Computed values

We ran r2SCAN+rVV10 on Ga₂BiAs (I4̄2d) and found that its contribution of {001} to the surface area of the equilibrium crystal shape (ECS) is 0.3 %.
We ran DFT-r2SCAN on Cs₃Ta(O₂)₄ (I4̄2m) and found that its contribution of {001} to the surface area of the equilibrium crystal shape (ECS) is 4.4 %.
We ran DFT-r2SCAN on Sc₄ZnS₂ (Cmcm) (face: (0 0 1)) and found that its contribution of {001} to the surface area of the equilibrium crystal shape (ECS) is 4 %.
We ran r2SCAN+rVV10 on CuAu-ordered GaSb₀.₅As₀.₅ and found that its contribution of {001} to the surface area of the equilibrium crystal shape (ECS) is 0.0 %.
When Li₂HgSiSe₄ (I4̄2m) is calculated with r2SCAN+rVV10 (remark: with most of the surface rearranged), the contribution of {001} to the surface area of the equilibrium crystal shape (ECS) is 4.2 %.
We ran DFT-r2SCAN on stannite Cu2CdSnSe4 (I-42m) (face: (0 0 1)) and found that its contribution of {001} to the surface area of the equilibrium crystal shape (ECS) is 30.2 %.
We ran DFT-r2SCAN on Ag2ZnSnS4 (I-42m) (face: (0 0 1)) and found that its contribution of {001} to the surface area of the equilibrium crystal shape (ECS) is 20 %.
We ran r2SCAN+rVV10 on LiCu2PSe4 (I-42m) (remark: with most of the surface rearranged) and found that its contribution of {001} to the surface area of the equilibrium crystal shape (ECS) is 4.9 %.
When Ho₅Co₂Bi (I4/mcm) is calculated with r2SCAN+rVV10, the contribution of {001} to the surface area of the equilibrium crystal shape (ECS) is 21.3 %.
We ran DFT-r2SCAN on La2NiO4 (I4/mmm) and found that its contribution of {001} to the surface area of the equilibrium crystal shape (ECS) is 6.6 %.
When Hf₃Al₂ (P4/mbm) is calculated with DFT-r2SCAN, the contribution of {001} to the surface area of the equilibrium crystal shape (ECS) is 1.9 %.
When ordered Cd₀.₂Zn₀.₈Te₀.₂Se₀.₈ (I4̄m2) is calculated with r2SCAN+rVV10, the contribution of {001} to the surface area of the equilibrium crystal shape (ECS) is 0.4 %.